Computed values

1. Pb$_2$ZrO$_4$ (space group P4$_2$/mbc, No. 135): a calculation of effective masses (r²SCAN on HSE06's structure, without spin-orbit coupling) energy separation to the next band at the valence band maximum 0.10 eV
2. silicon carbide (space group Cmc2$_1$, No. 36): a calculation of effective masses (r²SCAN on HSE06's structure, without spin-orbit coupling) energy separation to the next band at the valence band maximum 0.01 eV
3. SrCaNd2Ga2O8 (space group P21): DFT-r2SCAN energy separation to the next band at the valence band maximum 0.00 eV
4. Zn8Ge6IrNbO24 (space group P-1): DFT-r2SCAN energy separation to the next band at the valence band maximum 0.23 eV, minimum VB1–VB2 splitting over states near the VBM 0.09 eV, energy separation between the VBM and the opposite-spin valence band edge 0.00 eV
5. K$_2$Pb$_2$O$_3$ (space group I2$_1$3, No. 199): DFT-r2SCAN energy separation to the next band at the valence band maximum 1.59 eV